Calculated properties

At the PBEsol level, the (10-10) facet of RhIn2 [P-62m] (6.4 Å thick layer) shows a surface energy per unit area of 1.18 J m-2.

At the PBEsol level, the (001) surface of LaY4P5 [Immm] (10.0 Å film) shows a vacuum work function of 3.78 eV.

According to r²SCAN+SOC, Rb2WClBr5 [I4mm] (remark: doubtful: a missing or small moment may come from starting with too little spin, or none) has a density of states within about 0.4 eV of the Fermi energy of 0.657 states/eV per atom.

At the r2SCAN level, iron on the cadmium site (Fe_Cd) in CdTe (1 of 16 replaced) shows a total spin moment per cell of 3.999 μB and a maximum local spin moment of 3.397 μB.

According to MS-B86bl, neutral hydrogen at an interstitial site (H_i) in Ba2F2BrI [P4mm] (24-site supercell) has a total spin moment per cell of 1 μB.

According to rMS-RPBEl, PdCu2Au2 [C2/m] (remark: doubtful: it includes the strain energy of another functional's geometry) has an E_f of -0.10 eV atom⁻¹.

According to HSE12, Li2HgSiSe4 [I-42m] has a calculated band-gap energy of 2.54 eV.

According to WC, a neutral oxygen monovacancy (V_O) (site 4 of 4) in MgZn7O8 [C2] (32 atoms per supercell, pure elements as reference) (remark: doubtful: it includes the strain energy of another functional's geometry) has an energy of formation of 4.45 eV.